Calculated properties

orthorhombic SnAu2Ag3 (Fddd, #70) by r2SCAN -> energy of formation -0.03 eV/atom